First-principles data

With r2SCAN, we obtain for trigonal Hf1 I6 V1 (#162) (remark: not the ground state) a net magnetic moment μ of 0.38 Bohr magnetons per atom.

With TPSS, we obtain for La2Mn2O3Te2 (I4/mmm) (-2.4% biaxial strain in the (100) plane, other dimensions held) a net magnetic moment μ of 0.00 Bohr magnetons per atom.

Calculations on cubic Cr1 Ga1 Mn2 (#225) ((001) plane strained biaxially by +2.4%) with PBEsol (remark: doubtful) yield a net magnetic moment μ of 0.25 Bohr magnetons per atom.

With PBEsol, we obtain for triclinic Hg2 Mn1 S2 Se2 Zn1 (#1) ((001) plane strained biaxially by +3%) a net magnetic moment μ of 0.00 Bohr magnetons per atom.

Experimentally, FePt (L1_0, P4/mmm) has a saturation moment per atom of 1.7 μB (approximate value, magnetometry). Calculations on FePt (Pmma) with LDA yield a net magnetic moment μ of 0.00 Bohr magnetons per atom.

Calculations on orthorhombic Co1 Mo4 Nb1 (#65) (with the lattice vectors of NbWMo$_{4}$) with TM yield a net magnetic moment μ of 0.35 Bohr magnetons per atom.

With AM05, we obtain for MnPtO4 (I41md) a net magnetic moment μ of 0.00 Bohr magnetons per atom.

Calculations on tetragonal Co3 Ga4 Mn1 (#123) (+2% strain applied along the [001] axis) with PBEsol yield a net magnetic moment μ of 0.31 Bohr magnetons per atom.

With PBEsol, we obtain for orthorhombic Mn5 Ru1 (#65) (remark: doubtful) a net magnetic moment μ of 0.12 Bohr magnetons per atom.

With WC, we obtain for tetragonal Co1 Mo2 Ti3 (#123) a net magnetic moment μ of 0.04 Bohr magnetons per atom.

Experiment gives BiFeO3 (perovskite) a saturation moment per atom of 0.01 μB (in a saturating field, 5 K, weak ferromagnetism of canted antiferromagnet, epitaxial film, SQUID magnetometry). With PBEsol, we obtain for rhombohedral BiFeO3 (R3c) (-1.5% uniaxial strain along [0001], other dimensions held) a net magnetic moment μ of 0.00 Bohr magnetons per atom.

With AM05, we obtain for rhombohedral Ce2 H4 Te1 (#166) a net magnetic moment μ of 0.29 Bohr magnetons per atom.